compound, case, method, remark, mean ICOHP of the intact back bonds to N before the modification (surface Nb bonded to 1 F of the added atoms) [eV], mean ICOHP of the intact back bonds to N after the modification (surface Nb bonded to 1 F of the added atoms) [eV]
"initially bare NbN(100) after substitution of 7.7 N per nm², each by 3 F", 0.78 nm² surface cell, r²SCAN+rVV10, "a rebuilt layer, which a real surface needn't reach; from a provisional projection; r2SCAN+rVV10's magnetism here may be an artefact; the slab may be too thin", -3.52, -3.66